Simulation summary

At the MACE-MPA-0 (machine-learned potential) level, Hf6GaPb in Pm-3 shows a volume of 21 Å³ per atom. According to DFT-LDA, AgSe3 in P4/mmm has a volume of 21 Å³ per atom.